DFT results

Within rVV10, C4H6I2N2Zn (space group Cmcm) is found to have a lowest optical phonon at the zone centre (negative if imaginary) of -163.7 cm⁻¹. Within PET-OMAD-S (machine-learned potential), Ta3GaC2 (space group P63/mmc, hexagonal) is found to have a lowest optical phonon at the zone centre (negative if imaginary) of 46.92 cm⁻¹. Ag2CdGeS2Se2 (space group Fmm2, orthorhombic) was studied in SevenNet-0 (machine-learned potential), where its lowest optical phonon at the zone centre (negative if imaginary) equals 34.59 cm⁻¹. Within r²SCAN, V5CrFe4 (space group P4/mmm, tetragonal) (remark: doubtful) is found to have a lowest optical phonon at the zone centre (negative if imaginary) of 83.66 cm⁻¹. PtPdAuGa (space group P4mm, tetragonal) was studied in HSE, where its lowest optical phonon at the zone centre (negative if imaginary) equals 70.02 cm⁻¹. Au5PS4Cl2 (space group Cm, monoclinic) was studied in MACE-MPA-0 (machine-learned potential), where its lowest optical phonon at the zone centre (negative if imaginary) equals -28.61 cm⁻¹. Within GGA-PBEsol, SrPt2SiGe (space group I4mm) is found to have a lowest optical phonon at the zone centre (negative if imaginary) of 49.53 cm⁻¹. Within MACE-MPA-0 (machine-learned potential), La2P (space group I4/mmm, tetragonal) is found to have a lowest optical phonon at the zone centre (negative if imaginary) of 25.71 cm⁻¹. Within SevenNet-0 (machine-learned potential), NaBrF (space group I4/mmm, tetragonal) is found to have a lowest optical phonon at the zone centre (negative if imaginary) of 39.98 cm⁻¹. Zr3Pt4Ge4 (space group Immm) was studied in PET-OMat-S (machine-learned potential), where its lowest optical phonon at the zone centre (negative if imaginary) equals 34.14 cm⁻¹. Within PET-OMat-S (machine-learned potential), Pd4AuCuSn2 (space group Pmmm, orthorhombic) is found to have a lowest optical phonon at the zone centre (negative if imaginary) of 44.56 cm⁻¹. Nb3Zr3VBi2 (space group P-62m, hexagonal) was studied in PET-OMat-S (machine-learned potential), where its lowest optical phonon at the zone centre (negative if imaginary) equals 67.30 cm⁻¹. Rh3Ag2 (space group R-3m, rhombohedral) was studied in SevenNet-l3i5 (machine-learned potential), where its lowest optical phonon at the zone centre (negative if imaginary) equals 36.60 cm⁻¹. Within PET-OMat-S (machine-learned potential), NiMnSb2O8 (space group Cmmm, orthorhombic) is found to have a lowest optical phonon at the zone centre (negative if imaginary) of 112.6 cm⁻¹. Within GGA-PBEsol, V6NO (space group R-3, rhombohedral) is found to have a lowest optical phonon at the zone centre (negative if imaginary) of 91.79 cm⁻¹. AgGaClBr3 (space group P1, triclinic) was studied in GGA-PBEsol, where its lowest optical phonon at the zone centre (negative if imaginary) equals 25.76 cm⁻¹, its mean electronic relative permittivity equals 3.451 and its long-wavelength refractive index (mean over directions) equals 1.858. Within rVV10, C4Cl3CoO4Pb (space group R3, rhombohedral) is found to have a lowest optical phonon at the zone centre (negative if imaginary) of 49.84 cm⁻¹. ordered SnSe0.5Te0.5 (space group P4/mmm, tetragonal) was studied in GGA-PBEsol, where its lowest optical phonon at the zone centre (negative if imaginary) equals -54.58 cm⁻¹. SnSb4Se7 (space group P-3m1, trigonal) was studied in r²SCAN+rVV10, where its lowest optical phonon at the zone centre (negative if imaginary) equals 16.65 cm⁻¹. Within r²SCAN, ZnIn2GeAs4 (space group I-42m, tetragonal) is found to have a lowest optical phonon at the zone centre (negative if imaginary) of 61.61 cm⁻¹. V3Nb2Al (space group P4/mmm, tetragonal) was studied in PET-OMat-S (machine-learned potential), where its lowest optical phonon at the zone centre (negative if imaginary) equals 69.03 cm⁻¹. LiAgPbN2 (space group P-4m2) was studied in SevenNet-l3i5 (machine-learned potential), where its lowest optical phonon at the zone centre (negative if imaginary) equals -61.81 cm⁻¹. Within SevenNet-l3i5 (machine-learned potential), BaCaCu4O6 (space group P21/m, monoclinic) is found to have a lowest optical phonon at the zone centre (negative if imaginary) of 59.71 cm⁻¹. Cd5ZnS4Te2 (space group P3m1) was studied in r²SCAN, where its lowest optical phonon at the zone centre (negative if imaginary) equals 18.71 cm⁻¹. RuAuCd2In2 (space group P4/mmm, tetragonal) was studied in MACE-MPA-0 (machine-learned potential), where its lowest optical phonon at the zone centre (negative if imaginary) equals 15.08 cm⁻¹. Ir2CuAl4 (space group R-3m, rhombohedral) was studied in SevenNet-0 (machine-learned potential), where its lowest optical phonon at the zone centre (negative if imaginary) equals 62.29 cm⁻¹. Within SevenNet-0 (machine-learned potential), Rb2NaP (space group P63/mmc) is found to have a lowest optical phonon at the zone centre (negative if imaginary) of 46.59 cm⁻¹. RuPdSb (space group F-43m, cubic) was studied in PET-OMat-S (machine-learned potential), where its lowest optical phonon at the zone centre (negative if imaginary) equals 173.7 cm⁻¹. Within PET-OMat-S (machine-learned potential), GaBP2 (space group R3m, rhombohedral) is found to have a lowest optical phonon at the zone centre (negative if imaginary) of 68.84 cm⁻¹. Within r²SCAN, Mn2SnSe4 (space group I-42m, tetragonal) is found to have a lowest optical phonon at the zone centre (negative if imaginary) of 60.80 cm⁻¹. CsTl2TaSe4 (space group I-42m, tetragonal) was studied in GAM, where its lowest optical phonon at the zone centre (negative if imaginary) equals 20.10 cm⁻¹. Sc2AuIn3 (space group P3m1, trigonal) was studied in PET-MAD-S 1.6 (machine-learned potential), where its lowest optical phonon at the zone centre (negative if imaginary) equals 64.46 cm⁻¹.